Computed values

## ZrIn (space group P4/mmm)
GGA-PBEsol results
resistivity at 300 K of a square wire 8 nm wide: 20.3 μΩ cm

## PtV7 (space group Pm-3)
GGA-PBEsol results
resistivity at 300 K of a square wire 8 nm wide: 66.9 μΩ cm

## diniobium carbide (space group P-3m1)
GGA-PBEsol results
resistivity at 300 K of a square wire 8 nm wide: 62.0 μΩ cm

## InNi2Y2 (space group Cmmm)
GGA-PBEsol results
resistivity at 300 K of a square wire 8 nm wide: 17.9 μΩ cm

## LaMg2Si2 (space group P4/mmm)
GGA-PBEsol results
resistivity at 300 K of a square wire 8 nm wide: 40.6 μΩ cm

## AlIrMgLi (space group F-43m)
GGA-PBEsol results
resistivity at 300 K of a square wire 8 nm wide: 19.5 μΩ cm

## Pd2SrP2 (space group I4/mmm)
GGA-PBEsol results
resistivity at 300 K of a square wire 8 nm wide: 21.6 μΩ cm

## ZrHfS (space group P-6m2)
GGA-PBEsol results
resistivity at 300 K of a square wire 8 nm wide: 53.3 μΩ cm

## Pd2RaGe (space group Pmmn)
GGA-PBEsol results
resistivity at 300 K of a square wire 8 nm wide: 26.2 μΩ cm

## Ti3MgN4 (space group R-3m)
GGA-PBEsol results
resistivity at 300 K of a square wire 8 nm wide: 56.0 μΩ cm

## Sc2PI2 (space group P-3m1)
GGA-PBEsol results
resistivity at 300 K of a square wire 8 nm wide: 34.0 μΩ cm

## Ta2CAs (space group P6_3/mmc)
GGA-PBEsol results
resistivity at 300 K of a square wire 8 nm wide: 25.1 μΩ cm